Calculated properties

## VNbMoMn [P42/mmc], on the lattice of VWMoMn
DFT (PBEsol) results
net spin moment: 0.0 μB per atom

## orthorhombic Ni$_{6}$Pt$_{4}$YLa [Immm, no. 71], AFM, alternating (010) planes
DFT (PBEsol) results
remark: doubtful
net spin moment: 0.1 μB per atom

## KMnCl3 [Pm-3m]
rMGGAC results
net spin moment: 0.0 μB per atom

## trigonal Fe$_{2}$Si [P$\bar{3}$m1, no. 164], +1.6% strain applied along the [0001] axis
OFR2 results
net spin moment: 0.7 μB per atom